{"formula": "ZrAl2Ga", "sg": "I4/mmm", "xc": "OFR2", "formation energy [eV per atom]": -0.5}
{"formula": "MgGeSe2", "sg": "R-3m", "xc": "PET-OMat-S (machine-learned potential)", "formation energy [eV per atom]": -0.7}
{"formula": "Sc₆Pd₃Li₂Ag", "sg": "No. 71", "xc": "DFT (PBEsol)", "formation energy [eV per atom]": -0.5}
{"formula": "Mg₂PbO₄", "sg": "No. 227", "xc": "r2SCAN meta-GGA", "formation energy [eV per atom]": -2.1}
{"formula": "CuIn₂", "sg": "No. 166", "xc": "DFT-LDA", "remark": "doubtful: it includes the strain energy of another functional's geometry", "formation energy [eV per atom]": 0.2}
{"formula": "ordered Mo₀.₅W₁.₅Ta", "sg": "No. 164", "xc": "r2SCAN meta-GGA", "formation energy [eV per atom]": -0.1}
{"formula": "MgPdO₃", "sg": "No. 182", "xc": "DFT-LDA", "remark": "doubtful: it includes the strain energy of another functional's geometry", "formation energy [eV per atom]": -1.5}
{"formula": "Ti₂VPd", "sg": "No. 131", "xc": "OFR2", "formation energy [eV per atom]": -0.3}
{"formula": "SrNi2In2", "sg": "I4/mmm", "xc": "HSE06 hybrid DFT", "formation energy [eV per atom]": -0.2}
{"formula": "Pd5Ga", "sg": "P-62m", "xc": "PET-MAD-S 1.6 (machine-learned potential)", "formation energy [eV per atom]": -0.3}
{"formula": "ordered Hf₀.₅Zr₀.₅B₂", "sg": "No. 191", "xc": "TM", "formation energy [eV per atom]": -1.1}
{"formula": "Ga₃SbN₃As", "sg": "No. 156", "xc": "MACE-MPA-0 (machine-learned potential)", "formation energy [eV per atom]": -0.1}